Computed values

Compound & Space group & Case & Method & Atomic volume [Å³/atom] \\
\hline
AlO6ScY2 & R-3 & [0001] axis strained uniaxially by +1.6% & SevenNet-l3i5 (machine-learned potential) & 12 \\
ordered Si0.5Ge0.5C & P3m1 & - & HSE06 & 11 \\
cubic rubidium trifluorocadmate & Pm-3m & - & SevenNet-0 (machine-learned potential) & 18 \\
Ta5Ti2 & R-3m & [11-20] axis strained uniaxially by +2% & PBEsol & 17 \\